crystal, symmetry, case, theory, work function [eV]
monoclinic Y2Hf2N3, C2/m, "(001) surface, 5.5 Å thick layer", r2SCAN+SOC, 3.70